{"compound": "a-SiBCN containing 8 at.% H (Si28B24N54C8H10 cell)", "system": "reaction Si-C + H2 → Si-H + H-C of one molecule with one Si-C bond, product state for one representative 1.9 Å Si–C bond, attacked Si initially coordinated by 2 N and 2 C, leaving C by 2 B and 2 Si at 95°, 115° and 130° to that bond", "method": "r2SCAN+rVV10", "remark": "the glass is a bond-switching model", "distance from the attacked Si to the leaving C [Å]": 2.87, "distance from the attacked Si to the molecule's attacking H [Å]": 1.45, "distance from the molecule's attacking H to the transferred H [Å]": 3.30, "distance from the leaving C to the transferred H [Å]": 1.09}
{"compound": "Si27C18O45H54 model of organosilicate glass (SiCOH) with a methyl-to-silicon ratio of 2:3", "system": "reaction Si-CH3 + HCl → Si-Cl + CH4 of one molecule with one Si-CH3 bond, pre-reaction complex at one 1.83 Å Si–C bond chosen for a low-energy transition state, attacked Si bonded to 3 O and 1 C, leaving C bonded to 3 H and 1 Si at 111°, 111° and 111° to that bond", "method": "r2SCAN+rVV10", "remark": "the glass is a bond-switching model", "distance from the attacked Si to the leaving C [Å]": 1.84, "distance from the attacked Si to the molecule's Cl [Å]": 3.52, "distance from the molecule's Cl to the transferred H [Å]": 1.29, "distance from the leaving C to the transferred H [Å]": 3.08}
{"compound": "Si36N22C28H54 model of a-SiCN:H at 39 at% H", "system": "reaction Si-C + H2S → Si-SH + H-C of one molecule with one Si-C bond, product state for one representative 1.84 Å Si–C bond, attacked Si initially coordinated by 2 N and 2 C, leaving C by 2 H and 2 Si at 106°, 113° and 114° to that bond", "method": "r2SCAN+rVV10", "remark": "the glass is a bond-switching model", "distance from the attacked Si to the leaving C [Å]": 3.20, "distance from the attacked Si to the molecule's S [Å]": 2.17, "distance from the molecule's S to the transferred H [Å]": 2.50, "distance from the leaving C to the transferred H [Å]": 1.07}
{"compound": "H-free amorphous silicon oxycarbide with 9 at.% C (Si42C10O64 model)", "system": "reaction Si-C + HF → Si-F + H-C of one molecule with one Si-C bond, at one 1.89 Å bond picked as typical, with the attacked Si bonded to 2 O and 2 C, and the leaving C to 4 Si at angles of 84°, 103° and 112° to the bond, with the molecule beside it, before it reacts", "method": "r2SCAN+rVV10", "remark": "the glass is a bond-switching model", "distance from the attacked Si to the leaving C [Å]": 1.88, "distance from the attacked Si to the molecule's F [Å]": 3.30, "distance from the molecule's F to the transferred H [Å]": 0.95, "distance from the leaving C to the transferred H [Å]": 3.92}
{"compound": "a-SiOCN containing 11 at.% H (Si40O40N18C10H14 cell)", "system": "reaction Si-C + HF → Si-F + H-C of one molecule with one Si-C bond, product state for one representative 1.84 Å Si–C bond, attacked Si initially coordinated by 1 O and 3 C, leaving C by 2 H and 2 Si at 105°, 109° and 114° to that bond", "method": "r2SCAN+rVV10", "remark": "the glass is a bond-switching model", "distance from the attacked Si to the leaving C [Å]": 3.29, "distance from the attacked Si to the molecule's F [Å]": 1.61, "distance from the molecule's F to the transferred H [Å]": 2.29, "distance from the leaving C to the transferred H [Å]": 1.09}
{"compound": "Si40C44H60 model of a-SiC:H at 42 at% H", "system": "reaction Si-CH3 + HF → Si-F + CH4 of one molecule with one Si-CH3 bond, at one 1.88 Å bond picked as typical, with the attacked Si bonded to 4 C, and the leaving C to 3 H and 1 Si at angles of 106°, 108° and 120° to the bond, with the molecule beside it, before it reacts", "method": "r2SCAN+rVV10", "remark": "the glass is a bond-switching model", "distance from the attacked Si to the leaving C [Å]": 1.88, "distance from the attacked Si to the molecule's F [Å]": 3.59, "distance from the molecule's F to the transferred H [Å]": 0.96, "distance from the leaving C to the transferred H [Å]": 2.97}
{"compound": "Si46N32C26H28 model of a-SiCN:H at 21 at% H", "system": "reaction Si-C + NH3 → Si-NH2 + H-C of one molecule with one Si-C bond, at one 1.92 Å bond picked for a low transition state, with the attacked Si bonded to 1 H, 1 N and 2 C, and the leaving C to 1 H and 3 Si at angles of 97°, 112° and 133° to the bond, with the molecule beside it, before it reacts", "method": "r2SCAN+rVV10", "remark": "the glass is a bond-switching model", "distance from the attacked Si to the leaving C [Å]": 1.95, "distance from the attacked Si to the molecule's N [Å]": 2.00, "distance from the molecule's N to the transferred H [Å]": 1.03, "distance from the leaving C to the transferred H [Å]": 2.90}
{"compound": "CH2-bridged OSG (SiCOH) with CH2 at 25% of the bridging sites (modeled as Si32C16O48H32)", "system": "reaction Si-C + HCl → Si-Cl + H-C of one molecule with one Si-C bond, product state for one representative 1.84 Å Si–C bond, attacked Si initially coordinated by 3 O and 1 C, leaving C by 2 H and 2 Si at 105°, 106° and 132° to that bond", "method": "r2SCAN+rVV10", "remark": "the glass is a bond-switching model", "distance from the attacked Si to the leaving C [Å]": 3.16, "distance from the attacked Si to the molecule's Cl [Å]": 2.05, "distance from the molecule's Cl to the transferred H [Å]": 3.07, "distance from the leaving C to the transferred H [Å]": 1.09}